Computed values

theta-alumina (space group C2/m, monoclinic), V_O–V_O complex, charge +1, spin 1/2, on the O site with 3 Al at a mean 1.83 Å and the O site with 3 Al at a mean 1.79 Å, about C1 symmetry, nucleus: Al with 2 O at 1.78 to 1.81 Å, with the most spin by r²SCAN on HSE06 geometries (remark: this charge is never the stable one) → net spin on the atom (in its Voronoi cell) 0.284 electrons